First-principles data

tetragonal BaTiO3, sodium-on-titanium substitution (Na_Ti), using elemental reference phases for the atomic chemical potentials; HSE06 hybrid DFT (remark: the perfect host is probably unstable at 0 K; a hybrid suits this metal reservoir poorly; not checked against measurements); formation energy in the +1 charge state with the Fermi level at the valence band maximum: 9.16 eV
triclinic ordered GeSe0.75S0.25 (space group P-1), antimony-on-sulfur substitution (Sb_S), ordered phase of the alloy, optimal growth conditions for incorporation, chemical potentials of 0 eV (Sb) and -0.6 eV (S) relative to their elemental references; r2SCAN+rVV10 with HSE06 band edges (remark: not checked against measurements); formation energy in the 0 charge state with the Fermi level at the valence band maximum: 1.35 eV; formation energy in the -1 charge state with the Fermi level at the valence band maximum: 1.55 eV; defect formation energy at mid-gap: 0.82 eV
monoclinic BiSbTe3 (space group P2/m), silver-on-bismuth substitution (Ag_Bi), ordered phase of the alloy, optimal growth conditions for incorporation, chemical potentials of -0.12 eV (Ag) and -0.67 eV (Bi) relative to their elemental references; r2SCAN+rVV10 with HSE06 band edges (remark: an unsure finite-size correction; not checked against measurements); formation energy in the -2 charge state with the Fermi level at the valence band maximum: 0.61 eV; defect formation energy at mid-gap: 0.01 eV
MgZnO2 (space group Pmc21), C on O's site, an ordered alloy, on the 2a site with 2 Mg + 2 Zn neighbours at a mean 1.98 Å, in the growth that favours it most, with chemical potentials relative to the elements of 0 eV for C and -3.28 eV for O; r2SCAN with HSE06 band edges (remark: an unsure finite-size correction; the host itself is unstable; the chemical potentials are unsure; not checked against measurements); formation energy in the +6 charge state with the Fermi level at the valence band maximum: -2.73 eV
zinc-blende BP (space group F-43m), titanium-on-boron substitution (Ti_B), at the chemical-potential limit giving the lowest formation energy, Δμ(Ti) = -2.24 eV, Δμ(B) = -0.56 eV (elemental references); r2SCAN with HSE06 band edges (remark: not converged with the cell's size; not checked against measurements); formation energy in the -2 charge state with the Fermi level at the valence band maximum: 10.40 eV
cubic ordered In0.25Al0.75As (space group P-43m), bismuth-on-arsenic substitution (Bi_As), ordered phase of the alloy, optimal growth conditions for incorporation, chemical potentials of 0 eV (Bi) and -0.6 eV (As) relative to their elemental references; r2SCAN with HSE06 band edges (remark: the defect may not keep this charge in a larger cell; not checked against measurements); formation energy in the +2 charge state with the Fermi level at the valence band maximum: 1.49 eV
cubic ordered Mg0.25Zn0.75Se (space group P-43m), iridium-on-zinc substitution (Ir_Zn), ordered phase of the alloy, optimal growth conditions for incorporation, chemical potentials of 0 eV (Ir) and -1.08 eV (Zn) relative to their elemental references; r2SCAN with HSE06 band edges (remark: an unsure finite-size correction; not checked against measurements); formation energy in the +3 charge state with the Fermi level at the valence band maximum: 1.36 eV
Mg3CdTe4 (space group P-43m), B on Te's site, an ordered alloy, with the pure elements as reservoirs; HSE06 hybrid DFT (remark: a lower state may be missing; an unsure finite-size correction; not checked against measurements); formation energy in the +5 charge state with the Fermi level at the valence band maximum: 3.84 eV
tetragonal ordered Ga0.5Al0.5Sb (space group P-4m2), sulfur-on-antimony substitution (S_Sb), ordered phase of the alloy, optimal growth conditions for incorporation, chemical potentials of -2.06 eV (S) and -0.41 eV (Sb) relative to their elemental references; r2SCAN+rVV10 with HSE06 band edges + a hydrogenic model with r2SCAN's band mass (remark: not checked against measurements); formation energy in the 0 charge state with the Fermi level at the valence band maximum: 1.73 eV
PbZrO3 (space group Pbam), interstitial P, in the growth that favours it most, with chemical potentials relative to the elements of -3.52 eV for P; r2SCAN with HSE06 band edges (remark: a lower state may be missing; not checked against measurements); formation energy in the +4 charge state with the Fermi level at the valence band maximum: -2.58 eV; formation energy in the +3 charge state with the Fermi level at the valence band maximum: -0.94 eV; formation energy in the +2 charge state with the Fermi level at the valence band maximum: 1.70 eV; formation energy in the +1 charge state with the Fermi level at the valence band maximum: 4.24 eV; formation energy in the 0 charge state with the Fermi level at the valence band maximum: 7.09 eV; formation energy in the -1 charge state with the Fermi level at the valence band maximum: 9.38 eV